Compound  System  Theory  Remark  Transition level above valence band of 4H-SiC (+3/+1) [eV]  Transition level above valence band of 4H-SiC (+1/0) [eV]
a C vacancy with added H near the interface of nitrided SiO2 on the polar faces of 4H-SiC  3.8 Å into the 4H-SiC from interface 1, the Si face, (0001), of 4H-SiC against nitrided SiO2  r2SCAN meta-GGA  one site in one model; the same calculation in HSE06 missed its lab check  0.31  1.50